gas-phase ion-pair formation e⁻ + MoCl2(OMe) → MoCl2⁻ + OCH3⁺ (rearranged) + e⁻; CCSD(T)//ωB97X-D3(BJ) (remark: not checked against measurements); thermodynamic energy threshold E_thr at 0 K 8.64 eV
gas-phase dissociative ionization e⁻ + SnF4(NHMe2) → SnF4⁺ + HNMe2 + 2 e⁻; r²SCAN-D4//ωB97X-D3(BJ) (remark: not checked against measurements); thermodynamic energy threshold E_thr at 0 K 15.12 eV
the gas-phase dissociative ionization e⁻ + HNEt2 → NEt2⁺ (rearranged) + H + 2 e⁻, parent molecule: diethylamine; PBE0-D3(BJ)//ωB97X-D3(BJ); thermodynamic energy threshold E_thr at 0 K 8.95 eV
gas-phase ion-pair dissociation e⁻ + MnCl₃ → MnCl₂⁺ + Cl⁻ + e⁻; ωB97M-V//ωB97X-D3(BJ) (remark: not checked against measurements); thermodynamic energy threshold E_thr at 0 K 8.78 eV